{"compound": "tantalum niobium nitride (TaNbN₂)", "space_group": "No. 6", "system": "Pm order with 33% unlike pairs", "method": "SevenNet-0 (machine-learned potential)", "relative energy vs. the Pmm2 ordering with 25% heteroatomic pairs [meV/atom]": -0.980}